Computed values

Formula, Space group, System, Theory, Remark, Result
sodium tetrahydroaluminate (NaAlH4), #63, lattice fixed to that of NaGaH4, PBEsol, -, static dielectric constant 6.8
Ir2PbGe, P-6m2, -, rev-vdW-DF2, -, volume 19.4 Å³ per atom
ordered Mg0.25Cd0.75S, #121, -, PBEsol, -, volume 24.1 Å³ per atom
ordered ZnSe0.4Te0.6, #160, -, PBEsol, -, volume 25.6 Å³ per atom
TaMo, #38, -, PBEsol, -, volume 16.3 Å³ per atom
ordered In0.25Al0.75N, #160, -, r²SCAN+D3(BJ), without LO-TO splitting, highest zone-center phonon 854 cm⁻¹
Hg2ZnSeTe2, #8, -, Stillinger-Weber (force field), -, shear modulus (Hill average) 18.08 GPa; Young's modulus (Hill average) 48.42 GPa; Poisson's ratio (Hill average) 0.339; longitudinal speed of sound in a polycrystal 3.163 km/s; transverse speed of sound in a polycrystal 1.562 km/s; elastic Debye temperature 168.2 K
YZrF6, #225, lattice fixed to that of ScZrF6, HSE06, -, density of states within about 0.2 eV of the Fermi level 0.615 states/eV per atom
ordered MgSe0.25Te0.75, #121, -, PBEsol, without LO-TO splitting, highest zone-center phonon 291 cm⁻¹
Ba2TiS2Te2, I4/mmm, -, PET-OMat-S (machine-learned potential), -, formation energy -1.59 eV per atom
Zr2AuAl3, #166, -, LDA, doubtful: it includes the strain energy of another functional's geometry, formation energy -0.66 eV per atom
Ba2MgCdPt4In2, #21, -, LDA, -, density of states within about 0.4 eV of the Fermi level 0.466 states/eV per atom; energy of mixing from BaMgPt2In and BaCdPt2In in the I-4m2 structure -2.252 meV/atom